Formula, Case, Theory, Remark, "log10 of the net rate per site in s⁻¹ at 150 °C, ignoring competing reactions", "log10 of the net rate per site in s⁻¹ at 250 °C, ignoring competing reactions", "log10 of the net rate per site in s⁻¹ at 350 °C, ignoring competing reactions"
OH-terminated amorphous SiO2 (4.1 OH nm⁻²), "reaction O-H* + Ru(EtCp)2 → O-Ru(EtCp)* + EtCpH (Ru(EtCp)2 = bis(ethylcyclopentadienyl)ruthenium) at a full inhibitor layer of trimethoxy(propyl)silane (bound by Si(nPr)(OMe)3 + H* → SiC5H13O2* + CH4O; 2.8 per nm²), in-plane cell area 1.45 nm², pressure of the gas 10 Pa", transition-state theory on optB88-vdW//r2SCAN+rVV10, "not checked against measurements; from a constrained structure, not a true saddle; one patch of a glass that a learned potential made; the final products' energy is unknown; the slab has a lower form; with estimated vibrations", -74.8, -61.1, -51.8